{"compound": "near-interfacial V_O in model 2 of an amorphous SiO2/InGaZnO4 bilayer, both layers amorphous", "system": "z = 4.2 Å into a-InGaZnO4 (z = 0 at interface 1), bonding neighbors: 3 Ga", "method": "hybrid DFT (HSE06)", "remark": "one site in one model; a metastable level; the glass itself may hold the carrier; this method missed its lab check", "transition level above valence band of amorphous InGaZnO4 (+1/0) [eV]": 2.18, "transition level below conduction band of amorphous InGaZnO4 (+1/0) [eV]": 0.45, "transition level above valence band of amorphous SiO2 (+1/0) [eV]": 3.63, "transition level below conduction band of amorphous SiO2 (+1/0) [eV]": 3.84}
{"compound": "interstitial H near the interface of amorphous Al2O3 on amorphous InGaZnO4", "system": "2.1 Å into the amorphous InGaZnO4 from interface 1, bonded to 1 O at charge +1, bonded to 1 Zn at charge -1", "method": "HISS", "remark": "one site in one model; one charge is only metastable; the same calculation in HSE06 missed its lab check", "transition level above valence band of amorphous InGaZnO4 (+1/0) [eV]": 6.64, "transition level above valence band of amorphous InGaZnO4 (+1/-1) [eV]": 4.46}